Computed values

HSE06 gives a neutral Ca interstitial in Ca2IrO4 in Cmmm (28-atom cell) a density of states within about 0.4 eV of the Fermi energy of 0.257 states/eV per atom. PBEsol gives the (100) surface of Pd2Si in P4/nmm (3.7 Å film) a density of states within about 0.2 eV of the Fermi energy of 0.357 states/eV per atom. HSE06 gives the (100) PbSn<sub>4</sub>S<sub>5</sub> surface in No. 79 (9.1 Å film) (remark: doubtful: the cells may differ in a second way, such as a distortion that only some of them made, so their differences needn't come from the stated change) a computed energy gap of 1.69 eV. HSE06 gives the (11-20) face of CsSrBr<sub>3</sub> (cesium strontium bromide) in No. 161 (4.2 Å film) an E<sub>vac</sub> − E<sub>VBM</sub> of 6.97 eV. LDA predicts that the (110) surface of PuBi in Fm-3m (13.4 Å film) (remark: not the ground state) has an E<sub>vac</sub> − E<sub>F</sub> of 3.99 eV. r²SCAN gives the (100) BaPd<sub>2</sub>Al surface in No. 59 (6.5 Å film) a density of states within about 0.2 eV of the Fermi energy of 0.474 states/eV per atom. SevenNet-l3i5 (machine-learned potential) predicts that a neutral F interstitial in In4As3Sb in Pmm2 (32-atom cell, from the pure elements) has a formation enthalpy of -2.78 eV. HSEsol predicts that the Ag<sub>Mg</sub> defect (10-fold site) in BaMg<sub>9</sub>Al<sub>3</sub> in No. 12 (1 in 36) (remark: doubtful) has a density of states within about 0.4 eV of the Fermi energy of 0.354 states/eV per atom. PET-OMAD-S (machine-learned potential) predicts that a neutral Ba vacancy in BaRu2BP in I4mm (25-atom cell, from the pure elements) has a formation enthalpy of 3.32 eV. optB88-vdW predicts that the (10-10) Ta<sub>2</sub>RuAl<sub>3</sub> surface in No. 194 (8.8 Å film) has an E<sub>vac</sub> − E<sub>F</sub> of 3.96 eV. HSE06 predicts that PdB<sub>11</sub>Si<sub>4</sub> in No. 1 (far pair) (remark: doubtful: it includes the strain energy of another functional's geometry) has a binding energy E<sub>b</sub> of the defect pair (negative for attraction) of -2.271 eV. r²SCAN gives NaLi2WO3F3 in R3 a formation energy of -2.79 eV per atom. PBEsol predicts that MgCd<sub>2</sub>HgSe<sub>4</sub> in No. 121 has an orientationally averaged effective hole mass (harmonic average) of 0.179 m_e, a G<sub>Hill</sub> of 14.85 GPa, an aggregate Young's modulus Y (VRH) of 40.58 GPa, an elastic constant C<sub>11</sub> of 61.33 GPa, an elastic constant C<sub>12</sub> of 44.85 GPa and an elastic constant C<sub>13</sub> of 45.19 GPa. PBEsol+DMFT gives the (110) surface of Fe2CoPt2Ni in P4mm (3.7 Å film) a max. long-lived d moment (PM state) of 2.954 Bohr magnetons and an instantaneous d-shell moment (maximum over sites) of 3.066 Bohr magnetons. r²SCAN+rVV10 gives the (100) Pb<sub>4</sub>SnSe<sub>5</sub> surface in No. 12 (18.6 Å film) an E<sub>vac</sub> − E<sub>VBM</sub> of 4.43 eV. r²SCAN+rVV10 predicts that the V<sub>Pt</sub>[0] defect (site 5 of 5) in NbMnPt<sub>14</sub> in No. 123 (32-atom cell) (remark: doubtful) has a net spin magnetisation per cell of 8.758 Bohr magnetons.